- Os(0001) on a NiGe(111) substrate: r2SCAN+rVV10 work of separation 3.74 J/m², work of adhesion (at most twice the metal's surface energy) 3.74 J/m², contact angle 88 degrees, spacing 2.07 Å
- Ga₀.₅In₀.₅As/AlSb₀.₅₆₂₅As₀.₄₃₇₅ heterojunction, pseudomorphic on InP(001): HSE06 + spin-orbit coupling electron barrier from the first layer into the second 0.858 eV, hole barrier from the first layer into the second -0.031 eV, calculated first layer's gap 0.652 eV, calculated second layer's gap 1.480 eV
- largely disordered Ca₃Y/Al₂O₃, with 4.5 interfacial O atoms per nm²: r2SCAN with HSE06 band edges (remark: a learned potential made the glass; doubtful) hole barrier 5.26 eV
- crystalline NbRh on amorphous HfO2 with 7 O/nm² between them: r2SCAN (remark: a learned potential made the glass) work function of the parted electrode 5.341 eV, unrelaxed work of separation 3.686 J/m²